1. cubic SiC in F-43m, Si-site V at the 90° C-core Shockley partial, Burgers vector 1/6⟨112⟩, line along ⟨110⟩, glide plane (111), core structure: glide set, with the double-period reconstruction, one defect per 12.3 Å of line: r2SCAN meta-GGA (remark: not checked against measurements) ε(+1/0) − E_VBM,bulk at the core 0.70 eV, ε(0/-1) − E_VBM,bulk at the core 1.64 eV, bulk defect level (+1/0) above E_v 1.07 eV
2. cubic GaP in F-43m, O dopant on the P sublattice at the Ga-core Lomer dislocation (pure edge), Burgers vector 1/2⟨110⟩, line along ⟨110⟩, glide plane (001), core structure: 5/7 ring, one defect per 15.4 Å of line: r2SCAN meta-GGA (remark: not checked against measurements; the crystal between the cell's cores is strongly sheared) bulk defect level (+1/0) above E_v 1.05 eV, bulk defect level (0/-1) above E_v 1.20 eV
3. cubic Si in Fd-3m, cadmium replacing silicon at the Shockley partial of 30° character, Burgers vector 1/6⟨112⟩, line along ⟨110⟩, glide plane (111), core structure: glide set, with its core atoms paired along the line, one defect per 15.4 Å of line: r2SCAN meta-GGA (remark: not checked against measurements) ε(0/-1) − E_VBM,bulk at the core 0.59 eV, bulk defect level (+1/0) above E_v 0.07 eV, bulk defect level (0/-1) above E_v 0.30 eV, bulk defect level (-1/-2) above E_v 0.63 eV
4. cubic InP in F-43m, P-site Bi at the 90° In-core Shockley partial, Burgers vector 1/6⟨112⟩, line along ⟨110⟩, glide plane (111), core structure: glide set, with the double-period reconstruction, one defect per 16.7 Å of line: r2SCAN meta-GGA (remark: not checked against measurements; includes the potential of a charged line, which depends on the cell) ε(+2/0) − E_VBM,bulk at the core 0.74 eV
5. cubic GaAs in F-43m, Zn substituting for Ga at an undissociated screw dislocation, Burgers vector 1/2⟨110⟩, line along ⟨110⟩, core structure: glide set, reconstructed with a double period, one defect per 16.0 Å of line: r2SCAN meta-GGA (remark: not checked against measurements) ε(+1/-1) − E_VBM,bulk at the core 0.27 eV
6. hexagonal AlN in P63mc, Mg substituting for Al at an undissociated basal screw dislocation, Burgers vector 1/3⟨11-20⟩, line along ⟨11-20⟩, core structure: shuffle set, in the middle of a six-membered ring, one defect per 12.4 Å of line: r2SCAN meta-GGA (remark: not checked against measurements) ε(0/-1) − E_VBM,bulk at the core 0.76 eV, bulk defect level (0/-1) above E_v 0.29 eV